Computed values

the second transition state in the aqueous cleavage of the Si-As bond of Si(OH)3-AsH2 (a cluster model of arsenic-doped silicon) by HF2⁻, 3 further explicit waters, etchant at 1 mol/L, associative path; at this point: Si-As breaks; B3LYP-D4/C-PCM; Si–As distance to the leaving group: 3.155 Å; abs(ν_imag): 69 cm^-1
second intermediate in the aqueous cleavage of the Si-As bond of Si(OH)3-AsH2 (a cluster model of arsenic-doped silicon) by F⁻, 3 further explicit waters, etchant at 1 mol/L, associative path; at this point: with the bond broken and a new group on the center; B3LYP-D4/C-PCM; Si–As distance to the leaving group: 4.354 Å; Si-F bond length (entering group): 1.618 Å; angle of the new bond relative to the bond to the leaving group: 167 degrees